Computed values

ordered Hf$_{0.25}$Ti$_{0.75}$Si$_{2}$ (C222)
functional: SevenNet-l3i5 (machine-learned potential)
volume: 15 Å³ per atom

KGaHg2 (F-43m)
functional: DFT (PBEsol)
remark: doubtful
volume: 25 Å³ per atom